rev-vdW-DF2 predicts that the band of the O-H stretch of OH bonded to Hf (the 2nd highest in wavenumber of 3 such; one mode per cell) at the reacting site before the step Hf-O-H* + TiCl4 → Hf-O-TiCl3* + HCl (earlier: HfCl4 binds at O-H and loses Cl as HCl, then H2O replaces the grafted group's Cl with OH, releasing HCl (three times)) on alpha-cristobalite SiO2 (101) surface carrying 4.9 × 10¹⁴ single silanols/cm² (1.6 nm² cell) has an average length of the stretching bonds of 0.969 Å.